First-principles data

We ran DFT-r2SCAN on Ge₅C₃ (space group #160) (on the lattice of Si5C3) and found that its density of states N(E) averaged over approximately E_F ± 0.2 eV is 0.159 states/eV per atom.

We ran OFR2 on SnInSb (space group #216) (on the lattice of AgSnSb) and found that its density of states N(E) averaged over approximately E_F ± 0.2 eV is 0.575 states/eV per atom and its mean carrier speed at the Fermi energy is 11.45 10⁵ m/s.

We ran LAK on AlGaPt₂Sr (space group #119) and found that its density of states N(E) averaged over approximately E_F ± 0.2 eV is 0.420 states/eV per atom.

When molybdenum monophosphide (space group #63) is calculated with TM, the density of states N(E) averaged over approximately E_F ± 0.2 eV is 0.609 states/eV per atom and the mean carrier speed at the Fermi energy is 5.144 10⁵ m/s.

When Hf₅Sc (space group #189) is calculated with DFT-PBEsol, the density of states N(E) averaged over approximately E_F ± 0.2 eV is 0.653 states/eV per atom, the directionally averaged bare plasma frequency is 3.345 eV, the in-plane Drude plasma frequency is 3.538 eV, the ħω_p,c is 2.922 eV, the ρ_0λ averaged over transport directions is 17.89 10⁻¹⁶ Ω m² and the ab-plane ρ × λ is 17.09 10⁻¹⁶ Ω m².

When Ti3Mo2 (space group R-3m) (+2% biaxial strain in the (0001) plane, other dimensions held) is calculated with DFT-r2SCAN, the density of states N(E) averaged over approximately E_F ± 0.2 eV is 1.192 states/eV per atom, the strain energy per atom is 14.78 meV/atom and the mean biaxial stress (tension positive) is 6.969 GPa.

When CuAgLa₂ (space group #38) is calculated with DFT-r2SCAN, the density of states N(E) averaged over approximately E_F ± 0.2 eV is 0.878 states/eV per atom and the mean carrier speed at the Fermi energy is 3.006 10⁵ m/s.

We ran optB88-vdW on SnNbS₂Se₂ (space group #164) (-2.4% biaxial strain in the (0001) plane) and found that its density of states N(E) averaged over approximately E_F ± 0.2 eV is 0.360 states/eV per atom.

We ran DFT-PBEsol on Pt₂TiGe₃ (space group #6) and found that its density of states N(E) averaged over approximately E_F ± 0.2 eV is 0.512 states/eV per atom, its modulus of rigidity (Hill average) is 42.62 GPa, its VRH Young's modulus is 115.0 GPa, its directionally averaged bare plasma frequency is 3.602 eV, its ρ_0λ averaged over transport directions is 15.78 10⁻¹⁶ Ω m² and its ν (Hill average) is 0.350.

When ordered Sn₀.₂₅Ge₀.₇₅ (space group #156) (-2% uniaxial strain along [11-20]) is calculated with DFT (LDA), the density of states N(E) averaged over approximately E_F ± 0.2 eV is 0.100 states/eV per atom, the strain energy per atom is 3.206 meV/atom and the stress along the uniaxial loading direction (positive for tension) is -2.020 GPa.

We ran DFT-r2SCAN on W₃Ta₂Nb (space group #164) and found that its density of states N(E) averaged over approximately E_F ± 0.2 eV is 0.755 states/eV per atom, its directionally averaged bare plasma frequency is 7.458 eV, its in-plane Drude plasma frequency is 7.508 eV, its ħω_p,c is 7.359 eV, its ρ_0λ averaged over transport directions is 6.696 10⁻¹⁶ Ω m² and its ab-plane ρ × λ is 6.539 10⁻¹⁶ Ω m².

We ran r²SCAN+SOC on In₂Zr₄CO (space group #164) and found that its density of states N(E) averaged over approximately E_F ± 0.2 eV is 0.480 states/eV per atom.